First-principles data

Task: estimate the vdW-DF3-opt1 result for palladium (space group #225) ((111) biaxial strain, ε = -0.75%).
Answer: density of states within about 0.2 eV of the Fermi level 2.262 states/eV per atom and mean Fermi velocity 2.886 10⁵ m/s

Q: What does r²SCAN+SOC give for MnNiSn4 (space group P4/mmm) (remark: not the ground state)?
A: The density of states within about 0.2 eV of the Fermi level is 0.385 states/eV per atom, the largest spin moment on one atom is 3.752 μB and the largest orbital moment on one atom, in size is 0.033 μB.

Q: What does rev-vdW-DF2 give for TaWTiS₆ (space group #8)?
A: The density of states within about 0.2 eV of the Fermi level is 0.409 states/eV per atom.

Q: What does vdW-DF-cx give for La₂Pd₅PtSi (space group #8)?
A: The density of states within about 0.2 eV of the Fermi level is 0.390 states/eV per atom.